DFT results

[MACE-MPA-0 (machine-learned potential)] Ti3InB4 [Pmmm]: modulus of rigidity (Hill average) = 136.2 GPa, aggregate Young's modulus Y (VRH) = 328.6 GPa, Poisson's ratio (Voigt–Reuss–Hill average) = 0.206, polycrystalline longitudinal elastic wave velocity vl = 8.036 km s⁻¹, shear sound speed (polycrystalline) = 4.889 km s⁻¹, Debye temperature ΘD from the average sound velocity = 723.3 K
[PET-OMAD-S+D3(BJ) (machine-learned potential)] YHTeSe [Pm]: modulus of rigidity (Hill average) = 12.03 GPa, aggregate Young's modulus Y (VRH) = 30.82 GPa, maximum zone-centre phonon frequency ω_max of the modelled cell = 2251 1/cm, formation energy referenced to the P21/m phases of YHSe2 and YHTe2 = 19.46 meV per atom, Poisson's ratio (Voigt–Reuss–Hill average) = 0.281
[PET-MAD-S 1.6 (machine-learned potential)] La4Rh4PbSi3 [I4mm]: modulus of rigidity (Hill average) = 28.42 GPa, aggregate Young's modulus Y (VRH) = 72.36 GPa, elastic stiffness coefficient c11 = 102.0 GPa, elastic stiffness coefficient c12 = 41.47 GPa, elastic stiffness coefficient c13 = 37.50 GPa, elastic stiffness coefficient c33 = 59.89 GPa
[MACE-MPA-0 (machine-learned potential)] HfNi6Ge [P-6m2]: modulus of rigidity (Hill average) = 54.71 GPa, aggregate Young's modulus Y (VRH) = 148.3 GPa, elastic stiffness coefficient c11 = 260.1 GPa, elastic stiffness coefficient c12 = 138.4 GPa, elastic stiffness coefficient c13 = 118.8 GPa, elastic stiffness coefficient c33 = 264.8 GPa